Simulation summary

r2SCAN gives Bi5Ir3Mo12O48 (P1) a ΔH<sub>f</sub> of -1.80 eV atom⁻¹. HSE06 predicts that SnZrSr<sub>2</sub>Si<sub>2</sub>O<sub>10</sub> (P2<sub>1</sub>/c) has a ΔH<sub>f</sub> of -2.93 eV atom⁻¹.